Calculated properties

α-cristobalite SiO2(101) with 4.9 single silanols per nm², reaction O-H* + AlHMe2 → O-AlMe2* + H2 (first ligand exchange), 1.63 nm² cell
functional: rev-vdW-DF2//r²SCAN+rVV10
remark: r2SCAN+rVV10 missed its lab check on barriers
E(TS) − E(adsorbed reactants): 0.59 eV
ΔE‡ relative to separated reactants: -0.60 eV
Ea,rev (from adsorbed products): 1.48 eV

otherwise Cl-terminated Si(001)-(2×1), reaction GeH3CH3(g) → GeH2CH3* + H* (dissociative adsorption) at the two atoms of one dimer (bare Si and bare Si), 2.36 nm² surface cell
functional: HSE06-D3(BJ)//r²SCAN+rVV10
remark: r2SCAN+rVV10 missed its lab check on barriers
surface reaction barrier from the adsorbed reactant, E_act: 0.28 eV
apparent activation energy (TS relative to the separated reactants): -0.69 eV
reverse barrier: 2.07 eV